Computed values

- monoclinic Ga₂Se₅ [C2, no. 5]: r2SCAN+rVV10 E_f -0.5 eV atom⁻¹
- tetragonal Y₃As₂Te [I4/mmm, no. 139]: r2SCAN E_f -1.7 eV atom⁻¹
- BaLaCuSe3 [Pnma]: r2SCAN+rVV10 E_f -1.9 eV atom⁻¹
- triclinic Li₂Mn₂Si₄O₁₁ [P1̄, no. 2]: r2SCAN+U E_f -2.8 eV atom⁻¹
- monoclinic CuMg₅O₆ [C2/m, no. 12]: r2SCAN+U+rVV10 E_f -2.7 eV atom⁻¹
- tetragonal Ca₃Ti₂O₇ [I4/mmm, no. 139]: HSE06 E_f -3.2 eV atom⁻¹; vs lab value: Ca3Ti2O7 (Cmc21): formation enthalpy -3950.5 kJ/mol (298 K)
- tetragonal Co₆Zn₂CN [P4/mmm, no. 123]: r2SCAN E_f 0.0 eV atom⁻¹
- triclinic NbSe₅ [P1̄, no. 2], no spin: r2SCAN+rVV10 E_f -0.5 eV atom⁻¹
- orthorhombic V₁₂Ga₃Ge [Pmmm, no. 47]: r2SCAN E_f -0.3 eV atom⁻¹
- orthorhombic Ce₃Ni₂Ge₇ [Cmmm, no. 65]: r2SCAN E_f -0.7 eV atom⁻¹
- tetragonal AgCuCdSiS₄ [I4̄, no. 82]: r2SCAN E_f -0.6 eV atom⁻¹
- tetragonal Ag₃InGa₂Se₆ [I4̄, no. 82]: r2SCAN+rVV10 E_f -0.5 eV atom⁻¹
- BiSb2Se2 [C2/m], no spin: r2SCAN+D4 E_f -0.2 eV atom⁻¹
- Mn2Pt5Ge [Cmmm]: r2SCAN E_f -0.6 eV atom⁻¹
- orthorhombic NaPt₃Si₂ [Imm2, no. 44]: r2SCAN E_f -0.7 eV atom⁻¹
- HgCdTeSe [R3m]: r2SCAN+rVV10 E_f -0.4 eV atom⁻¹